First-principles data

* Ba8Pd4Te3S (C2/m): GGA-PBEsol mixing enthalpy with respect to Imma Ba2PdS and Imma Ba2PdTe 23.70 meV per atom, m_h* (harmonic average over directions) 0.269 m₀
* Au3Y2La3, thin film exposing the (001) face, about 11 Å thick, orientation given in the ordered crystal's axes, with gadolinium in place of the outermost yttrium: HSE calculated energy gap 0.00 eV
* Al4Sc3LaO12 (Im-3m, No. 229): GGA-PBEsol m_h* (harmonic average over directions) 0.693 m₀, frequency of the highest optical mode at Γ in the computed cell 844.6 cm^-1
* CaSrCd2 (R3m): GGA-PBEsol average volume per atom 33.2 A^3/atom
* Zn2Cd2Mg3O7 (Cm, No. 8), neutral Zn vacancy (site 1 of 2), 42-atom supercell: DD-PBE0 calculated largest eigenvalue gap in the neighborhood of the Fermi level 1.405 eV, calculated highest occupied to lowest unoccupied eigenvalue gap 0.821 eV, total spin magnetic moment of the cell 2 μB, maximum local spin moment 0.741 μB
* Ge5Si7 (P2, No. 3), Al-for-Ge substitution (site 1 of 3), 1 of 10 replaced: GGA-PBEsol ΔE_sub 0.70 eV
* Ti2Mo6CN3 (C2), neutral O interstitial, 36-atom cell, from the pure elements: r²SCAN ΔE_f -2.54 eV
* Mg4CaBa5 (101) (P4/mmm, No. 123), film thickness 8.4 Å: BEEF-vdW (remark: doubtful: it includes the strain energy of another functional's geometry) surface energy per unit area 0.50 J m-2